First-principles data

Q: What does r²SCAN give for AlCr₃S₄ in Pm3̄m?
A: The volume is 16.3 Å³ per atom.

Q: What does LAK give for Li2MgZnP2 in P-4m2?
A: The volume is 16.9 Å³ per atom.

Task: estimate the r2SCAN+rVV10 result for Cs₂K₂PtC₂I₂ in C2/m.
Answer: volume 36.5 Å³ per atom

Q: What does r²SCAN give for Cu₂ZrO₃ in P1̄?
A: The volume is 13.3 Å³ per atom.

Task: estimate the r²SCAN result for Zr₄TaNbN₆ in Pm.
Answer: volume 11.5 Å³ per atom

Q: What does r2SCAN+rVV10 give for NbPd₃Te₃ in P2₁/m?
A: The volume is 21.6 Å³ per atom.

Task: estimate the r²SCAN result for CuIn₂GeO₆ in P2₁/c.
Answer: volume 11.5 Å³ per atom

Q: What does r2SCAN+U+rVV10 give for ZnMn₂WO₆ in R3?
A: The volume is 11.1 Å³ per atom.

Q: What does r2SCAN+rVV10 give for AsSe2 in C2?
A: The volume is 26.5 Å³ per atom.

Task: estimate the r²SCAN result for Mg₃VO₄ in P2/c.
Answer: volume 9.4 Å³ per atom

Task: estimate the HSE result for CsMn4AsS3 in Cmcm.
Answer: volume 25.0 Å³ per atom

Q: What does r2SCAN+U+rVV10 give for Fe₃(PO₄)(OH)₆·3H₂O in Cmc2₁?
A: The volume is 8.8 Å³ per atom.

Task: estimate the r²SCAN result for CrTcO₄ in I4₁md.
Answer: volume 10.3 Å³ per atom

Task: estimate the r²SCAN result for Ge3MoN4 in P-3m1.
Answer: volume 12.7 Å³ per atom

Task: estimate the r²SCAN result for VMnC in P4/nmm.
Answer: volume 10.9 Å³ per atom

Q: What does r²SCAN give for AuInHfF₆ in P1̄?
A: The volume is 14.2 Å³ per atom.

Q: What does r²SCAN give for Pd3Ge2O5 in C2/m?
A: The volume is 11.1 Å³ per atom.

Q: What does r²SCAN give for ZnSc2S4 in Pnma?
A: The volume is 20.7 Å³ per atom.

Q: What does r²SCAN give for Sc3Co3SnSi2 in P-62m?
A: The volume is 16.0 Å³ per atom.

Q: What does r²SCAN give for Au₂Hf₂O₅ in P2₁/c?
A: The volume is 12.8 Å³ per atom.

Q: What does r²SCAN give for VCrGe₂ in Amm2?
A: The volume is 16.3 Å³ per atom.

Q: What does r²SCAN give for ZnHf₂O₅ in Cmcm?
A: The volume is 13.4 Å³ per atom.

Q: What does r2SCAN+U+rVV10 give for BiNi₂AlO₆ in P2₁?
A: The volume is 11.0 Å³ per atom.

Q: What does r²SCAN give for CaSc₂Si₂ in P4/mbm?
A: The volume is 21.1 Å³ per atom.